First-principles data

At the HSE level, Al4Ga4N7P in Pm shows a theoretical gap between filled and empty levels of 0.731 eV.

At the r²SCAN level, Y11ScPd2Ni2 in Pm (far pair) shows a theoretical gap between filled and empty levels of 0.000 eV.